DFT results

Crystal  Space group  Case  Method  Remark  Result
CsTaAs₂O₈  C2/m, no. 12  +0.5% biaxial strain in the (010) plane  HSE06  -  computed bandgap 5.09 eV
Ag₆ZnGa  P-6m2, no. 187  -  PBEsol  doubtful: the k-mesh, or the interpolation on it, may be too coarse  density of states within about 0.2 eV of the Fermi energy 0.282 states/eV per atom
Sc₄PdNi₃  R-3m, no. 166  -3% biaxial strain in the (0001) plane, other dimensions held  r2SCAN  -  density of states within about 0.2 eV of the Fermi energy 0.625 states/eV per atom; energy relative to the unstrained structure 27.29 meV atom⁻¹; mean in-plane stress (negative in compression) -9.326 GPa
Co₃Au₃Sn₂  Pm, no. 6  -1% uniaxial strain along [010]  r2SCAN  -  density of states within about 0.4 eV of the Fermi energy 0.563 states/eV per atom; maximum spin magnetic moment on a single atom 1.701 μB
pyrite-type GeN₂  -  -3% uniaxial strain along [111]  GW (G0W0 from r²SCAN)  -  computed bandgap 4.24 eV
Hf₂Sn₃Te₁₀  P-3m1, no. 164  -  r²SCAN+D3(BJ)  -  lattice constant a 4.051 Å; length of lattice vector c 33.86 Å; mass density 6.863 g cm⁻³; average nearest-neighbour interatomic distance 2.919 Å; distance from tin to the closest atom in its first coordination shell 2.932 Å; longest Sn bond length in the first coordination shell 2.937 Å
HCl  Fm-3m  at 1.5 GPa  LDA  -  density of states within about 0.2 eV of the Fermi energy 0.297 states/eV per atom; average electron speed at the Fermi level 3.487 10⁵ m/s; relative enthalpy ΔH vs. the Pnma polymorph 958.9 meV atom⁻¹
InAlPAs  P3m1, no. 156  -  SevenNet-0 (machine-learned potential)  -  mean atomic volume 24.8 Å3/atom
La₃Cu  Cmcm, no. 63  -  r2SCAN  -  density of states within about 0.2 eV of the Fermi energy 1.096 states/eV per atom
Ir3Pt9Al4  Amm2  -  r2SCAN  -  heat of formation -0.64 eV/atom
Rb₃TaSeTe₃  Cmc2₁, no. 36  Cm order with 40% unlike pairs  HSE06  -  mass density 4.356 g cm⁻³; average nearest-neighbour interatomic distance 2.899 Å; lattice constant a 13.55 Å; cell parameter along the b axis 11.24 Å; length of lattice vector c 9.001 Å
YGaH₆  Fm-3m, no. 225  -  LAK  -  computed lowest direct band-gap energy E_dir 3.302 eV
Hf2Zr2TiS10  R3m  -  MACE-MPA-0 (machine-learned potential)  -  heat of formation -1.26 eV/atom
B2 HfRu  -  -  r2SCAN  without LO-TO splitting  top zone-centre optical mode 171 1/cm
CsCl-type LuZn  -  -2.4% biaxial strain in the (001) plane  r²SCAN+D3(BJ)  -  density of states within about 0.2 eV of the Fermi energy 0.631 states/eV per atom; average electron speed at the Fermi level 5.113 10⁵ m/s
4H-SiC  P6₃mc, no. 186  started as P63mc (form 1)  PBEsol  -  ΔE relative to R3m -0.99 meV atom⁻¹